rhombohedral GaCu$_2$AgSc$_4$ (R$\bar{3}$m); r²SCAN; lattice constant a 4.681 Å; lattice constant c 23.01 Å; density 5.527 g/cm³; mean distance to the nearest neighbour 2.849 Å; shortest distance between two atoms 2.842 Å
monoclinic lutetium tantalate (LuTaO$_4$) (P2$_1$/c); HSE06; lattice constant a 7.502 Å; lattice constant b 5.242 Å; lattice constant c 7.480 Å
monoclinic ordered Hg$_{0.375}$Zn$_{0.625}$S$_{0.5}$Te$_{0.5}$ (Pm); r²SCAN; lattice constant a 7.303 Å; lattice constant b 4.187 Å; lattice constant c 13.92 Å
rhombohedral AlBiO$_3$, silver-on-aluminum substitution, on 1 of 8 sublattice sites; HSE06; lattice constant a 5.433 Å; lattice constant c 13.51 Å; mean distance from the doped site to its 6 nearest neighbours 2.110 Å; change in volume per atom 3.541 %
ScTi3Fe8 (R3m); r²SCAN (remark: doubtful); lattice constant a 4.870 Å; lattice constant c 23.86 Å
orthorhombic SnPb$_3$S$_2$Se$_2$ (Pmm2); r²SCAN; lattice constant a 4.254 Å; lattice constant b 6.059 Å; lattice constant c 8.622 Å
tetragonal PdCoZr$_4$ (P4/mcc); r²SCAN; lattice constant a 6.493 Å; lattice constant c 5.469 Å; density 7.638 g/cm³; mean distance to the nearest neighbour 2.699 Å; shortest distance between two atoms 2.692 Å
trigonal Al$_6$CuPt$_3$ (P3m1); r²SCAN; lattice constant a 4.205 Å; lattice constant c 10.25 Å; density 8.580 g/cm³; mean distance to the nearest neighbour 2.498 Å; shortest distance between two atoms 2.456 Å
FeAl6 (Cmcm), Cd substituting for Al (site 1 of 3), 1 in 24; r²SCAN; lattice constant a 7.412 Å; lattice constant b 6.367 Å; lattice constant c 8.842 Å; mean distance from the doped site to its 11 nearest neighbours 2.790 Å; change in volume per atom 1.617 %
monoclinic Sc$_3$NO$_3$ (P2$_1$/m), chlorine-on-oxygen substitution (site 3 of 3), on 1 of 12 sublattice sites; r²SCAN; lattice constant a 6.055 Å; lattice constant b 3.227 Å; lattice constant c 8.661 Å; mean distance from the doped site to its 5 nearest neighbours 2.477 Å; change in volume per atom 3.642 %
MgTaIr2 (P4/mmm); r²SCAN; lattice constant a 3.015 Å; lattice constant c 6.875 Å
Al4Zr2C5 (R-3m), Fe substituting for Al (site 2 of 2), 1 in 12; r²SCAN; lattice constant a 3.339 Å; lattice constant c 40.65 Å; mean distance from the doped site to its 4 nearest neighbours 1.936 Å; change in volume per atom -1.133 %
epsilon-FeSi-type nickel monosilicide, cobalt-on-nickel substitution, 25% Co-doped; r²SCAN; lattice constant a 4.434 Å; mean distance from the doped site to its 7 nearest neighbours 2.366 Å; change in volume per atom -2.039 %
tetragonal CuZrGe$_2$ (P4/nmm); r²SCAN; lattice constant a 3.784 Å; lattice constant c 9.214 Å
Ga7N2P3As2 (P1), O substituting for N (site 2 of 2), 1 in 4; r²SCAN; lattice constant a 3.798 Å; lattice constant b 6.427 Å; lattice constant c 11.01 Å; change in volume per atom 1.729 %
α-HfBaP$_2$O$_8$; HSE06; lattice constant a 8.642 Å; lattice constant b 5.287 Å; lattice constant c 7.876 Å; density 4.673 g/cm³; mean distance to the nearest neighbour 1.674 Å; β of the conventional cell 92.74 °